Computed values

Calculations on an ordered GaAs0.5Sb0.5(010) slab (#31) (t_film = 16.7 Å) with PBEsol yield a valence band maximum below the vacuum level of 4.6 eV.
With optB88-vdW, we obtain for a TiSnS3Se(110) slab (#44) (t_film = 15.1 Å) a valence band maximum below the vacuum level of 6.2 eV.
With PBEsol, we obtain for a SrS3(010) slab (#41) (t_film = 8.1 Å) a valence band maximum below the vacuum level of 5.0 eV.
Calculations on a SrBeSbH(11-20) slab (#156) (t_film = 12.6 Å) with r²SCAN yield a valence band maximum below the vacuum level of 4.4 eV.
Calculations on a MgY2GeO6(11-20) slab (#148) (t_film = 10.8 Å) with r²SCAN yield a valence band maximum below the vacuum level of 6.5 eV.
Calculations on an YHOSe(100) slab (#11) (t_film = 20.6 Å) with LDA yield a valence band maximum below the vacuum level of 5.4 eV.
Calculations on a NaBaAgSnSe4(100) slab (#82) (t_film = 14.8 Å) with r2SCAN+SOC yield a valence band maximum below the vacuum level of 5.6 eV.
Calculations on the (100) surface of MgGa2GeO6 (C2/c) (8.3 Å film) with GAM yield a valence band maximum below the vacuum level of 7.2 eV.